Computed values

Crystal, Symmetry, System, Functional, a [angstrom], Lattice parameter b [angstrom], Lattice constant c [angstrom], Mean distance between the dopant and its 2 nearest neighbours [angstrom], Relative change in mean atomic volume [%]
distrontium cuprate, Immm, "H_O (next to 2 Cu), 16.7% H-doped", DFT-r2SCAN, 3.520, 3.850, 12.72, 1.830, -0.712